{"formula": "WMo3STe7", "sg": "Pm", "xc": "optB88-vdW", "density of electronic states g(E) within roughly 0.4 eV on either side of the Fermi level [states/eV per atom]": 0.338}
{"formula": "CuCrF4", "sg": "Cmmm", "xc": "PBEsol", "total magnetic moment per atom [μ_B/atom]": 0.5}
{"formula": "LaYCl6", "sg": "P-6", "case": "neutral interstitial H (H_i), calculated in a cell of 24 atoms", "xc": "PBEsol", "greatest distance moved by any host atom [Å]": 0.088}
{"formula": "ZnTe", "sg": "P6_422", "case": "As dopant on a Te site (AsTe), 16.7% As substitution", "xc": "r2SCAN", "unit-cell parameter a [Å]": 4.238, "length of lattice vector c [Å]": 9.502, "mean dopant-site bond length (CN = 4) [Å]": 2.481, "volume change per atom [%]": -4.050}